Calculated properties

crystal, system, functional, remark, ¹¹⁵In nuclear quadrupole coupling constant (C_Q) [MHz], η (EFG)
amorphous InGaZnO4 (cooled at 3 K/ps), "In atom (neighbours O at 2.00, 2.05 and 2.27 Å; H at 1.81 Å; nearest metal Zn at 3.25 Å; 1.81 Å from the defect) at an O vacancy holding two H (charge 0; as two H on metals; the missing O was bonded to 2 In and 1 Zn; nearest metals In at 2.0 Å, In at 2.1 Å, Zn at 2.2 Å, Ga at 2.9 Å and Zn at 3.3 Å)", r²SCAN, "such values missed their lab check, which had only other elements; a learned potential made the glass; the sign means little, as η is near 1", -355, 0.92